Simulation summary

| crystal | theory | remark | result |
|---|---|---|---|
| gas-phase dissociation Y(MeCp)⁻ → Y + MeCp⁻ | ωB97M-V//ωB97X-D3(BJ) | not checked against measurements; an atom's spin-orbit lowering may be too small | ΔE_diss(0 K) 2.67 eV |
| elementary step Mo(C6H6)* → Mo* + C6H6* on the Si-terminated (112) surface of the tetragonal polymorph of MoSi2 | rev-vdW-DF2 | this method puts whole depositions too far uphill | ΔE_rxn (species adsorbed separately) 1.73 eV |